Simulation summary

a ferroelectric Pca2_1 Hf0.5Zr0.5O2(001) film sandwiched between Ta-terminated TaN(111) electrodes under short-circuit conditions (8 cation planes thick, ordered alloy, rock-salt TaN strained to fit the film, abrupt single-domain model, polarization counted from cubic fluorite, with 1/2 O added and 1/2 H added for each outermost cation at its top interface) was studied in PBEsol with a finer k-mesh on r²SCAN+rVV10 geometries (remark: not checked against measurements; an electrode reconstructed), where its excess energy of the P↑ state over the P↓ state equals 0.14 J m⁻².
Within r²SCAN+rVV10, a ferroelectric Pca2_1 ZrO2(001) film sandwiched between Ti-terminated TiN(111) electrodes under short-circuit conditions (8 cation planes thick, rock-salt TiN strained to fit the film, abrupt single-domain model, polarization counted from cubic fluorite, with 1/2 F added for each outermost cation at its top interface) (remark: not checked against measurements) is found to have an excess energy of the P↑ state over the P↓ state of -0.15 J m⁻² and a VTE at which both polarities are equally favorable in energy (first-order estimate) of 0.15 V.
Within spin-polarized r²SCAN+rVV10 on geometries relaxed without spin, a ferroelectric Pca2_1 Hf0.5Zr0.5O2(001) film sandwiched between O-terminated IrO2(100) electrodes under short-circuit conditions (8 cation planes thick, ordered alloy, rutile IrO2 strained to fit the film, abrupt single-domain model, polarization counted from cubic fluorite, with 1/2 O added and 1/2 H added for each outermost cation at its top interface) (remark: not checked against measurements) is found to have an excess energy of the P↑ state over the P↓ state of -0.86 J m⁻².
a shorted capacitor of wurtzite Al0.67Sc0.33N (0001) on Mo(110) and under Ru(0001) (8 cation planes thick, ordered alloy with zigzag chains of the rarer cation, bcc Mo and hcp Ru strained to fit the film, abrupt single-domain model) was studied in PBEsol with a finer k-mesh on r²SCAN+rVV10 geometries (remark: not checked against measurements; an energy is sensitive to the k-mesh), where its excess energy of the P↑ state over the P↓ state equals -0.54 J m⁻².